According to rVV10, TiHf$_{2}$Se$_{6}$ (No. 12) has a K$_{0}$ of 34 GPa.
At the rigid-ion Morse (force field) level, ordered MgSi$_{0.5}$Ge$_{0.5}$O$_{3}$ (No. 12) shows a K$_{0}$ of 203 GPa.
According to PBEsol, Fe3Ti2Si (P-3m1) has a K$_{0}$ of 236 GPa.
According to vdW-DF2, AgLaOSe (No. 129) has a K$_{0}$ of 60 GPa.